DFT results

r2SCAN on r2SCAN+rVV10 geometries gives the reaction Ge-Se + NH3 → Ge-NH2 + H-Se of one molecule with one Ge-Se bond in amorphous GeSe (at one 2.5 Å bond picked for a low transition state, with the attacked Ge bonded to 2 Se, and the leaving Se to 2 Ge at an angle of 93° to the bond) (remark: the same calculation in r2SCAN+rVV10 missed its lab check on reaction energies; a learned potential made the glass; the attacked bond doesn't fully break) an overall reaction energy from the free gas molecule and guest-free glass to the product (negative if downhill) of 1.34 eV.
r2SCAN+rVV10//rev-vdW-DF2 gives the reaction Ni(iPr-amd)2* + H* → Ni(iPr-amd)* + HiPr-amd* on Al-terminated NiAl(100) (HiPr-amd: N,N'-diisopropylacetamidine, iPr-amd: N,N'-diisopropylacetamidinate) (remark: this method puts whole depositions too far uphill; an adsorbed state has a lower form, perhaps behind a barrier) a ΔE_r (each adsorbed species calculated separately) of -5.71 eV.
HSE06-D3(BJ)//r2SCAN+rVV10 gives the reaction O-H* + Ge(OMe)4 → O-Ge(OMe)3* + MeOH (first ligand exchange) on hydroxylated α-Al2O3 (0001) with a bridging OH density of 15.3 nm⁻² (calculated in a cell of 1.37 square nanometers) (remark: not checked against measurements) a final-state energy with the by-product desorbed, referenced to the isolated reactants of -0.73 eV, an energy of reaction ΔE_r at the most favourable site studied (reactants and products both separated) of -0.98 eV, a reaction energy from isolated reactants to adsorbed products (before desorption) of -1.44 eV and a desorption energy of the gas-phase product of 0.71 eV.
rev-vdW-DF2 gives the reaction CHCHCCHC* → CHCHCCC* + H* on Co/Si-terminated CoSi2(110) (remark: not checked against measurements) a ΔE_r (each adsorbed species calculated separately) of 0.55 eV.
optB88-vdW//rev-vdW-DF2 gives decomposition of adsorbed CH3NH2 to adsorbed CH3 and adsorbed NH2 on Si/Ti-terminated Ti5Si3(0001) (remark: not checked against measurements; the program warned about an electronic state) a ΔE_r (each adsorbed species calculated separately) of -1.89 eV.
r2SCAN+rVV10//rev-vdW-DF2 gives the reaction Rh(hfac)(CO)2* + O* → Rh(hfac)(CO)* + CO2* on Rh(100) (hfac: hexafluoroacetylacetonate) (remark: this method puts whole depositions too far uphill) a ΔE_r (each adsorbed species calculated separately) of 0.61 eV.
optB88-vdW//rev-vdW-DF2 gives the reaction CH3OH* → CH3* + OH* on Ir(211) precovered with 1.6 hfac per nm² (1.82 nm² cell, hfac: hexafluoroacetylacetonate) (remark: not checked against measurements) a ΔE_r (each adsorbed species calculated separately) of -0.55 eV.
rev-vdW-DF2 on r2SCAN+rVV10 geometries gives the reaction Ge-S + HCl → Ge-Cl + H-S of one molecule with one Ge-S bond in amorphous GeS2 network (attack on the Ge of an GeS2 unit at one 2.34 Å bond chosen for a low saddle point, leaving S shared by 2 Ge with a bridging angle of 83°) (remark: the same calculation in r2SCAN+rVV10 missed its lab check on reaction energies; a learned potential made the glass) an overall reaction energy from the free gas molecule and guest-free glass to the product (negative if downhill) of -0.62 eV.
RPBE//r2SCAN+rVV10 predicts that the ligand transfer F* + AlCl2(CH3) → Cl* + AlFCl(CH3), which hands Cl to a top Sn atom (originally bonded to 5 O and 1 F) on fluorinated (110) face of rutile-phase SnO2 carrying 9.3 fluorine atoms per square nanometer (simulation cell with a 1.29 nm² cross-section parallel to the surface) (remark: not checked against measurements; sensitive to the slab's thickness; the product has a lower form) has an energy change of reaction, separated reactants to products after desorption of 1.40 eV and a product desorption energy of 1.72 eV.
HSE06-D3(BJ)//r2SCAN+rVV10 predicts that the etch step (*O)3SiCl + HF(g) + H2O(g) → (*O)2SiClF + *OH + H2O(g) (HF breaking the Si-O back bond, with H2O as the proton's relay) on (101)-oriented SiO2 in the alpha-cristobalite phase with 4.9 surface Cl atoms per nm² (computational cell spanning 1.63 nm² in the surface plane) (remark: not checked against measurements; the product is barely a minimum) has a reaction energy from separated reactants to adsorbed products of 0.30 eV.
r2SCAN+rVV10 gives the reaction N-SiH2(NHtBu)* + NH2 → N-SiH2(NH2)* + NHtBu (ligand's substitution by a radical; following N-H* + SiH2(NHtBu)2 → N-SiH2(NHtBu)* + tBuNH2; the grafted Si is bonded to one NH of the surface) on β-Si3N4(0001) surface with 6.0 NH2/nm² and 6.0 NH/nm² (cell cross-section 1.50 nm² parallel to the surface) (remark: not checked against measurements) an energy change on going from the separated reactants to the separated products of -0.27 eV, a reaction energy from separated reactants to adsorbed products, before desorption of -0.67 eV and a desorption energy of the gaseous product of 0.40 eV.
r2SCAN on r2SCAN+rVV10 geometries gives the reaction P-O + HBr → P-Br + H-O of one molecule with one P-O bond in Si28B6P4O75 model of BPSG with three B and two P for every 14 Si (one typical site, d(P–O) = 1.56 Å, ∠P–O–Si = 143°, attacked P coordination 4 O, leaving O coordination 1 P + 1 Si) (remark: the same calculation in r2SCAN+rVV10 missed its lab check on reaction energies; the glass is a bond-switching model; other bonds change too; includes a lasting rearrangement of the glass) an overall reaction energy from the free gas molecule and guest-free glass to the product (negative if downhill) of 1.41 eV.
r2SCAN+rVV10 predicts that the reaction Si-O + HBr → Si-Br + H-O of one molecule with one Si-O bond in Si40O70 model of amorphous SiOₓ with x = 1.75 (one reaction site chosen for its low-lying saddle point, scissile bond 1.65 Å, target Si with a first shell of 3 O and 1 Si, leaving O shared by 2 Si at an angle of 135°) (remark: this method missed its lab check on reaction energies; the glass is a bond-switching model) has an overall reaction energy from the free gas molecule and guest-free glass to the product (negative if downhill) of -0.17 eV.
HSE06-D3(BJ)//r2SCAN+rVV10 predicts that the ligand transfer O* + Hhfac → O-H* + hfac*, which hands hfac to a top Ga atom (originally bonded to 3 O) on pristine β-Ga2O3(010) (simulation cell with a 1.37 nm² cross-section parallel to the surface) (remark: not checked against measurements; the surface is metastable, as it has a lower form) has an energy change of reaction from isolated reactants to product, with the surface in its lowest-energy structure found of -3.41 eV.
r2SCAN+rVV10//rev-vdW-DF2 predicts that CC(O)CHC(CF2)O(ads) → CCCHC(CF2)O(ads) + O(ads) on Al/Cu-terminated θ-CuAl2(101) (remark: not checked against measurements) has a ΔE_r (each adsorbed species calculated separately) of -0.86 eV.
r2SCAN+rVV10//rev-vdW-DF2 gives COH* → CO* + H* on the Si/Ti-terminated C54-TiSi2(131) surface (lattice parameters a < b < c) (remark: not checked against measurements) a ΔE_r (each adsorbed species calculated separately) of -0.81 eV.